DFT results

Q: What does rev-vdW-DF2 give for an atomically thin sheet of InGaSe₂ (-1.5% biaxial strain in its plane) (remark: doubtful)?
A: The electron affinity χ is 4.65 eV.

Q: What does DFT-PBEsol give for an atomically thin sheet of W₂MoS₄Se₂ (remark: doubtful)?
A: The electron affinity χ is 4.11 eV.

Q: What does PBE0@PBE give for an atomically thin sheet of CdBrI (remark: doubtful: the k-points may have missed a band edge, or a crossing of bands)?
A: The electron affinity χ is 3.12 eV.

Q: What does HSE06@PBE give for an atomically thin sheet of GeSe (+1.5% biaxial strain in its plane)?
A: The electron affinity χ is 3.26 eV.

Task: estimate the DFT-PBEsol result for an atomically thin sheet of HfS₃ (+2.4% biaxial strain in its plane).
Answer: electron affinity χ 4.86 eV

Task: estimate the BLYP result for an atomically thin sheet of Sb₂S₃ (-1.6% uniaxial strain along a shortest lattice vector).
Answer: electron affinity χ 4.84 eV

Task: estimate the hybrid DFT (HSE06) result for an atomically thin sheet of GeBi₂STe₃ (+4.5% uniaxial strain in its plane, at right angles to a shortest lattice vector) (remark: doubtful: the step to a band edge, which was taken from another method's bands, may not hold here).
Answer: electron affinity χ 5.34 eV

Q: What does AM05 give for an atomically thin sheet of ScSbS₃?
A: The electron affinity χ is 4.24 eV.

Task: estimate the DFT-PBEsol result for an atomically thin sheet of WMoS₄ (+1% uniaxial strain along a shortest lattice vector).
Answer: electron affinity χ 4.06 eV

Task: estimate the r²SCAN+D3(BJ) result for a sheet of Bi2Sb2Te3Se3.
Answer: electron affinity χ 4.84 eV

Task: estimate the DFT-PBE result for an atomically thin sheet of MoS₂ (on the lattice of MoSe2).
Answer: electron affinity χ 4.90 eV

Task: estimate the PW91 result for an atomically thin sheet of InTe (-1% biaxial strain in its plane).
Answer: electron affinity χ 3.95 eV

Task: estimate the hybrid DFT (HSE06) result for a sheet of MnBr2 (remark: not the ground state).
Answer: electron affinity χ 3.11 eV

Q: What does HSE06@PBE give for a sheet of W2MoS5Se (+1% uniaxial strain along a shortest lattice vector, other dimensions held) (remark: doubtful)?
A: The electron affinity χ is 3.75 eV.

Task: estimate the DFT (LDA) result for an atomically thin sheet of In₃GaSe₃S (-1.5% biaxial strain in its plane).
Answer: electron affinity χ 4.26 eV

Task: estimate the DFT-PBE result for a sheet of PbSe (+4.8% biaxial strain in its plane).
Answer: electron affinity χ 3.39 eV

Task: estimate the WC result for an atomically thin sheet of InS.
Answer: electron affinity χ 4.36 eV

Q: What does DFT (r2SCAN) give for an atomically thin sheet of Mg₂SiSe₆S (remark: doubtful)?
A: The electron affinity χ is 4.75 eV.

Q: What does rev-vdW-DF2 give for an atomically thin sheet of Sn₂Pb₂S₃Te (remark: doubtful)?
A: The electron affinity χ is 2.99 eV.

Task: estimate the HSE06@PBE result for an atomically thin sheet of CdI₂.
Answer: electron affinity χ 3.59 eV

Task: estimate the DFT-PBEsol result for a sheet of SnPtS4 (on the lattice of SnPtSe4).
Answer: electron affinity χ 4.96 eV

Q: What does HSE06@PBE give for a sheet of SnBrI (remark: doubtful)?
A: The electron affinity χ is 3.77 eV.

Task: estimate the DFT-PBEsol result for an atomically thin sheet of Sn₃CdO₄ (remark: doubtful).
Answer: electron affinity χ 3.64 eV

Task: estimate the DFT-PBE result for a sheet of GeBi2Te4 (remark: doubtful).
Answer: electron affinity χ 4.93 eV